Calculated properties

Crystal & Case & Theory & Remark & Result \\
\hline
hydroxylated α-Al$_{2}$O$_{3}$(0001) slab bearing 15.3 bridging OH per square nanometer of surface & band of the bend of OH bonded to two Al and Hf (the higher in wavenumber of 2 such; one mode per cell) at the reacting site after the step O-H* + HfI4 → O-HfI3* + HI, in-plane cell area of 1.4 nm² & r2SCAN+rVV10 & not checked against measurements; the product may have lower forms & infrared intensity per cell for polarization perpendicular to the surface 77 km/mol \\
alpha-quartz silica & substitutional niobium on the silicon site, total magnetic moment 0 μB for q = +1 and 1 μB for q = 0 & r²SCAN & such values missed their lab check & full width at half maximum of the emission band at 0 K for hole capture at charge 0 0.63 eV \\
lanthanum and molybdenum co-doped HfO$_{2}$, antipolar orthorhombic phase (Pbca), at 6.25% and 3.12% of cation sites, respectively & zero external stress, random alloy modelled by one Hf$_{29}$La$_{2}$MoO$_{64}$ SQS & GGA-PBEsol & not checked against measurements & relative energy with respect to the ferroelectric Pca2_1 phase -15.4 meV per formula unit \\
amorphous InGaZnO$_{4}$ (a-InGaZnO$_{4}$) & Ga atom (bonded to 4 O; 2.17 Å from the defect) at an O vacancy (charge +2; the missing O was bonded to 2 Ga and 1 Zn; nearest metals Zn at 1.8 Å, Ga at 2.2 Å, Ga at 2.3 Å, Zn at 2.9 Å and Zn at 3.4 Å) & HSE06 on r2SCAN geometries & such values missed their lab check; a learned potential made the glass & ⁷¹Ga QCC (C_Q) 8.5 MHz \\